1. CdZn2Te3(101) slab (space group Cc): r²SCAN surface formation energy 0.30 J/m²
2. Ta4NbC4 (space group I4/m), calcium dissolved at low concentration: PBEsol dilute heat of solution of Ca 1.42 eV, ΔH_sol(Ca) at saturation 1.42 eV, ΔV per Ca atom 7.0 Å3